Calculated properties

When KTaO3 (Pm-3m) (-1% uniaxial strain along [111]) is calculated with PET-OMAD-S (machine-learned potential), the energy difference ΔE with respect to the unstrained lattice is 0.955 meV/atom and the axial stress under uniaxial loading (tensile positive) is -2.421 GPa.
We ran PBEsol on tetragonal K₂TeBr₄I₂ (I4/m) (ε_biax = +3% in the (001) plane, all other strains zero) and found that its energy difference ΔE with respect to the unstrained lattice is 3.660 meV/atom and its mean in-plane stress σ∥ (positive = tensile) is 0.488 GPa.
We ran PBEsol on GeSiO4 (Cmmm) (-3% biaxial strain in the (001) plane) and found that its energy difference ΔE with respect to the unstrained lattice is 24.09 meV/atom and its mean in-plane stress σ∥ (positive = tensile) is -15.67 GPa.
We ran r²SCAN on hexagonal KAgF₂ (P6₃/mmc) (biaxial ε∥ = -3%, (112̄0) plane) and found that its energy difference ΔE with respect to the unstrained lattice is 5.345 meV/atom and its mean in-plane stress σ∥ (positive = tensile) is -1.736 GPa.
We ran HSE06+D3(BJ) on monoclinic VMoNbS₆ (Cm) (ε_biax = +2% in the (001) plane, all other strains zero) and found that its energy difference ΔE with respect to the unstrained lattice is 12.12 meV/atom and its mean in-plane stress σ∥ (positive = tensile) is 5.602 GPa.
When tetragonal SrMoO₄ (biaxial ε∥ = +1.5%, (100) plane) is calculated with PET-MAD-S 1.6 (machine-learned potential), the energy difference ΔE with respect to the unstrained lattice is 2.045 meV/atom and the mean in-plane stress σ∥ (positive = tensile) is 1.506 GPa.
When monoclinic Tl₃In₂Cl₂Br₃ (Cm) (biaxial ε∥ = +1.2%, (001) plane) is calculated with r²SCAN, the energy difference ΔE with respect to the unstrained lattice is 0.585 meV/atom and the mean in-plane stress σ∥ (positive = tensile) is 0.225 GPa.
When cubic ZrPtGe (F4̄3m) (biaxial ε∥ = -1.5%, (001) plane) is calculated with r2SCAN-L, the energy difference ΔE with respect to the unstrained lattice is 5.010 meV/atom and the mean in-plane stress σ∥ (positive = tensile) is -2.684 GPa.
We ran AM05 on rock-salt ZnO (Fm-3m) (+1% uniaxial strain along [001], other dimensions held) and found that its energy difference ΔE with respect to the unstrained lattice is 0.596 meV/atom and its axial stress under uniaxial loading (tensile positive) is 2.041 GPa.
When rhombohedral BiAlO₃ (R3c) (biaxial ε∥ = +2.4%, (112̄0) plane) is calculated with optB88-vdW, the energy difference ΔE with respect to the unstrained lattice is 10.17 meV/atom and the mean in-plane stress σ∥ (positive = tensile) is 5.603 GPa.
We ran Tersoff (force field) on Si5C (P3m1) (+1.6% biaxial strain in the (0001) plane) and found that its energy difference ΔE with respect to the unstrained lattice is 6.005 meV/atom and its mean in-plane stress σ∥ (positive = tensile) is 3.600 GPa.
We ran PBEsol on β-Lu₂Si₂O₇ (biaxial ε∥ = -1.5%, (100) plane) and found that its energy difference ΔE with respect to the unstrained lattice is 3.633 meV/atom and its mean in-plane stress σ∥ (positive = tensile) is -3.106 GPa.